First-principles data

- α-Al2O3 in R-3c, Zn on Al's site next to interstitial H, charge -1, spin 1/2, about C3 symmetry, nucleus: Al with 6 O at 1.85 to 1.98 Å, 3.68 Å from the atom with the most spin, mean of 3 alike: HSE (remark: this charge is never the stable one) aluminum-27 nuclear quadrupole coupling eQV_zz/h 2.07 MHz, electric field gradient asymmetry parameter 0.43, net spin within the atom's Voronoi cell 0.002 electrons, s-projected spin magnetization within the atom's PAW sphere 0.001 electrons, local p-channel spin population (PAW-sphere projection) 0.001 electrons
- 2H-aluminium nitride, carbon-on-nitrogen substitution next to a lithium-on-aluminum substitution, charge 0, spin 1/2, about Cs symmetry, nucleus: Al with 4 N at 1.86 to 2.04 Å, 3.21 Å from the atom with the most spin, mean of 2 alike: r²SCAN on HSE06 geometries (remark: this charge is never the stable one) aluminum-27 nuclear quadrupole coupling eQV_zz/h 7.45 MHz, net spin within the atom's Voronoi cell 0.016 electrons